Calculated properties

crystal; symmetry; method; result
ZnAg2; P-62m, #189; DFT (r2SCAN); "mean Bader basin volume (Ag) 17.5 Å³; mean Bader basin volume (Zn) 13.4 Å³"
NaSbBr2Cl4; P42/m, #84; r2SCAN+rVV10; "mean Bader basin volume (Na) 9.6 Å³; mean Bader basin volume (Sb) 13.1 Å³; mean Bader basin volume (Br) 36.5 Å³; mean Bader basin volume (Cl) 30.8 Å³"
Ni7Pt5; Pmmm; DFT (r2SCAN); mean Bader basin volume (Ni) 10.3 Å³
C10H17NO3; P21, #4; r2SCAN+rVV10; "mean Bader basin volume (C) 7.6 Å³; mean Bader basin volume (H) 6.5 Å³; mean Bader basin volume (O) 14.9 Å³; mean Bader basin volume (N) 10.9 Å³"